DFT results

r2SCAN+D4 predicts that HgC4H10S2 [C2/c] has a ΔEf of -0.16 eV atom⁻¹.